Q: What does r2SCAN+rVV10 give for Pnma Ni2Ge(001) on Fd-3m LaMg2(100)?
A: The work of separation is 3.05 J/m², the shortest distance across is 2.43 Å and the contact potential is 1.64 eV.

Task: estimate the r2SCAN+rVV10 result for cubic HfO2 (110)/ZnSe2 (110).
Answer: work of separation 0.884 J/m², shortest distance across 1.81 Å and interface dipole -1.63 eV

Task: estimate the r²SCAN result for the (001) surface of CaO2 (space group I4/mmm).
Answer: ionization potential 5.63 eV

Q: What does r2SCAN+rVV10 give for the Ir (001)/CaWO4 (001) (scheelite structure) interface?
A: The spacing is 1.87 Å.

Q: What does r2SCAN with hybrid band edges give for a 4H-SiC channel with an amorphous SiZrO4 dielectric (remark: a learned potential made the glass)?
A: The hole barrier is 2.90 eV.

Q: What does r2SCAN+rVV10 give for LiCl (100)/AlGaN2 (010) [wurtzite (10-10)]?
A: The work of separation is 0.773 J/m², the shortest distance across is 1.92 Å and the interface dipole is -0.886 eV.

Task: estimate the r2SCAN+rVV10 result for CuInO2 (01-12)/cubic GeTe (110).
Answer: work of separation 0.782 J/m², shortest distance across 2.06 Å and interface dipole -0.141 eV

Task: estimate the HSE06+SOC result for GaAs1−xSbx (x = 0.75)/AlxGa1−xSb (x = 0.75) on AlSb(001).
Answer: electron barrier from the first layer into the second 0.845 eV, hole barrier from the first layer into the second 0.354 eV, computed first layer's gap 0.198 eV and computed second layer's gap 1.40 eV

Q: What does r2SCAN+rVV10 give for Ir (110)/Zn2V2O7 (021)?
A: The shortest distance across is 1.98 Å and the interface dipole is -0.488 eV.

Task: estimate the r2SCAN+rVV10 with HSE06 band edges result for a LiC (101)/rhombohedral BaTiO3 (11-20) heterostructure.
Answer: valence offset (film less substrate) 0.0254 eV and conduction offset (film less substrate) 1.00 eV

Task: estimate the r2SCAN+rVV10 result for the Ta (110)/HfO2 (100) (polar orthorhombic hafnia structure) interface.
Answer: spacing 1.39 Å

Task: estimate the r2SCAN+rVV10 result for P6/mmm ScB2(10-11) on P3121 GeO2(10-11).
Answer: shortest distance across 1.55 Å and interface dipole -0.599 eV